First-principles data

crystal  case  method  remark  result
SnO$_{2}$ in the amorphous state  reaction Sn-O + H2 → Sn-H + H-O of one molecule with one Sn-O bond, single typical site: bond length 2.03 Å, Sn under attack with 6 O neighbors, departing O with 3 Sn neighbors and angles to the bond of 107° and 127°  rev-vdW-DF2 on r2SCAN+rVV10 geometries  the same calculation in r2SCAN+rVV10 missed its lab check on reaction energies; a learned potential made the glass; other bonds change too; the search is unsure in glasses with a metal; reducing the cations instead may be far more favourable; the attacked bond doesn't fully break  reaction energy ΔE referenced to the isolated molecule and the bare glass, negative if favorable 1.04 eV
SiHF* → SiH* + F* elementary reaction on Si-terminated ZrSi$_{2}$ ((021) facet, axes c < a < b)  -  r2SCAN+rVV10//rev-vdW-DF2  not checked against measurements  ΔE of reaction with adsorbates at infinite separation -0.45 eV
Si(001)-(2×1) with all other surface sites capped by Cl  reaction InCl3(g) → InCl2* + Cl* (dissociative adsorption) at the two atoms of one dimer (bare Si and bare Si), 2.36 nm² simulation cell  HSE06-D3(BJ)//r2SCAN+rVV10 with a ωB97M-V cluster correction  not checked against measurements  reaction energy ΔE, separated reactants → product -3.00 eV
reaction N2H4* → 2 NH2* on Ru(10-15) precovered with 1.2 dmbd per nm²  1.69 nm² cell, dmbd: 2,3-dimethylbutadiene  optB88-vdW//rev-vdW-DF2  not checked against measurements  ΔE of reaction with adsorbates at infinite separation -2.59 eV
CHOH* → HCO* + H* on the Al-terminated Ni$_{2}$Al$_{3}$(10-11) surface  -  RPBE//rev-vdW-DF2  not checked against measurements  ΔE of reaction with adsorbates at infinite separation -1.31 eV
NiCl$_{2}$ (10-14)  ligand transfer Cl* + Zn(CH3)2 → CH3* + ZnCl(CH3), which hands CH3 to a top Ni atom (originally bonded to 5 Cl), in-plane supercell area: 1.44 nm2  RPBE//r2SCAN+rVV10  not checked against measurements; its electronic state is in doubt; the product has a lower form  ΔE (separated reactants → separated products) 0.29 eV
CH$_{2}$NH$_{2}$* → CHNH$_{2}$* + H* on Si/Ti-terminated Ti$_{5}$Si$_{3}$(0001)  -  optB88-vdW//rev-vdW-DF2  not checked against measurements; the program warned about an electronic state  ΔE of reaction with adsorbates at infinite separation -0.70 eV
borosilicate glass with four B to 15 Si (modelled as Si30B8O72)  reaction Si-O + H2 → Si-H + H-O of one molecule with one Si-O bond, lowest found in a search over such bonds  PBE0-D3(BJ) on r2SCAN+rVV10 geometries  the same calculation in r2SCAN+rVV10 missed its lab check on reaction energies; the glass is a bond-switching model  reaction energy ΔE referenced to the isolated molecule and the bare glass, negative if favorable 0.40 eV
SiH$_{2}$I* → SiHI* + H* on Co/Si-terminated CoSi$_{2}$(110)  -  optB88-vdW//rev-vdW-DF2  not checked against measurements  ΔE of reaction with adsorbates at infinite separation 0.09 eV
the reaction SiH2I2* → SiH2I* + I* on Ru/Si-terminated CsCl-type RuSi(110) precovered with 6.2 CO per nm²  0.97 nm² cell  optB88-vdW//rev-vdW-DF2  not checked against measurements; it may split as it lands  ΔE of reaction with adsorbates at infinite separation -0.99 eV
surface reaction CH$_{3}$NC(CH$_{2}$)NCH$_{3}$* → CH$_{3}$NC(CH$_{2}$)NCH$_{2}$* + H* over θ-CuAl$_{2}$(101) (Al/Cu termination)  -  optB88-vdW//rev-vdW-DF2  not checked against measurements  ΔE of reaction with adsorbates at infinite separation 0.15 eV
hydrogen-free a-SiOC containing 9 at.% carbon (Si$_{42}$C$_{10}$O$_{64}$ cell)  reaction Si-C + HCl → Si-Cl + H-C of one molecule with one Si-C bond, one representative site: d(Si–C) = 1.89 Å, attacked Si neighbors 2 O + 2 C, leaving C neighbors 4 Si, ∠Si–C–Si = 84°, 103°, 112° from this bond  rev-vdW-DF2 on r2SCAN+rVV10 geometries  the same calculation in r2SCAN+rVV10 missed its lab check on reaction energies; the glass is a bond-switching model; other bonds change too  reaction energy ΔE referenced to the isolated molecule and the bare glass, negative if favorable 1.93 eV
loss of one O atom from adsorbed HCOOH to the Mo(110) surface, leaving CHOH* and O*, at a CO precoverage of 7.1 per nm²  periodic surface cell of 1.12 square nanometres  r2SCAN+rVV10//rev-vdW-DF2  not checked against measurements  ΔE of reaction with adsorbates at infinite separation -1.20 eV
β-Si$_{3}$N$_{4}$(0001) surface with 6.0 NH$_{2}$/nm² and 6.0 NH/nm²  reaction Ta-N-H* + TiCl4 → Ta-N-TiCl3* + HCl (next cycle's ligand exchange; following N-H* + TaCl5 → N-TaCl4* + HCl and then N-TaCl4* + NH3 → N-TaCl3(NH2)* + HCl and then N-TaCl3(NH2)* + NH3 → N-TaCl2(NH2)2* + HCl and then N-TaCl2(NH2)2* + NH3 → N-TaCl(NH2)3* + HCl and then N-TaCl(NH2)3* + NH3 → N-Ta(NH2)4* + HCl; the grafted Ta is bonded to one NH of the surface), computational cell spanning 1.50 nm^2  HSE06-D3(BJ)//r2SCAN+rVV10 with a ωB97M-V cluster correction  not checked against measurements  reaction energy with reactants and products at infinite separation -0.71 eV; net energy change for adsorption plus surface reaction, starting from separated reactants and excluding product desorption -0.99 eV; desorption energy of the gas-phase product 0.28 eV
(-111) surface of monoclinic HfO$_{2}$, hydroxylated with 2.3 terminal and 2.3 bridging OH per nm²  reaction O-H* + ZrI4 → O-ZrI3* + HI (first ligand exchange), computational cell spanning 1.31 nm^2  rev-vdW-DF2//r2SCAN+rVV10  not checked against measurements; other bonds change too  reaction energy with reactants and products at infinite separation -1.50 eV; net energy change for adsorption plus surface reaction, starting from separated reactants and excluding product desorption -2.15 eV; desorption energy of the gas-phase product 0.66 eV
SiBr$_{2}$* → SiBr* + Br* on the Sc/Si-terminated ScSi(010) surface (lattice constants c < a < b)  -  rev-vdW-DF2  not checked against measurements; an adsorbate has partly split  ΔE of reaction with adsorbates at infinite separation -1.28 eV